DFT results

Within r2SCAN+rVV10 with HSE06 band edges, a tellurium dopant on a bismuth site (Te<sub>Bi</sub>) in tetragonal Ba<sub>4</sub>Bi<sub>2</sub>O (No. 107) (lattice site 2a (0 0 0.53), growth environment most favourable for its incorporation) (remark: further charges may be stable) is found to have a formation energy with Fermi level in mid gap of -0.40 eV.

Within r2SCAN with HSE06 band edges, a titanium dopant on a niobium site (Ti<sub>Nb</sub>) in B-Nb<sub>2</sub>O<sub>5</sub> (at the defect's most favorable μ limit) is found to have a formation energy with Fermi level in mid gap of 0.92 eV.

A niobium dopant on a tellurium site (Nb<sub>Te</sub>) in β-O<sub>2</sub>Te (at the defect's most favorable μ limit) was studied in r2SCAN+rVV10 with HSE06 band edges (remark: further charges may be stable), where its formation energy with Fermi level in mid gap equals 1.27 eV.

Within r2SCAN with HSE06 band edges, W on In's site in ZnInGaO4 (R3m) (in the growth that favours it most) (remark: further charges may be stable) is found to have a formation energy with Fermi level in mid gap of -1.60 eV.

V on Bi's site in SrBi6O4(PO4)4 (P-1) (site 2i at 0.33 0.13 0.51, in the growth that favours it most) was studied in r2SCAN with HSE06 band edges, where its formation energy with Fermi level in mid gap equals 1.09 eV.

Within r2SCAN with HSE06 band edges, a lithium dopant on a magnesium site (Li<sub>Mg</sub>) in tetragonal BaMgO<sub>2</sub> (No. 129) (at the defect's most favorable μ limit) (remark: further charges may be stable) is found to have a formation energy with Fermi level in mid gap of -0.17 eV.

Al on Ti's site in Pb3ZrTi2O9 (Cm) (site 2a at 0.31 0 0.82, in the growth that favours it most) was studied in r2SCAN with HSE06 band edges, where its formation energy with Fermi level in mid gap equals 0.17 eV.

A gadolinium dopant on a scandium site (Gd<sub>Sc</sub>) in hexagonal O<sub>9</sub>Sc<sub>2</sub>Se<sub>3</sub> (No. 176) (at the defect's most favorable μ limit) was studied in r2SCAN with HSE06 band edges, where its formation energy with Fermi level in mid gap equals 0.54 eV.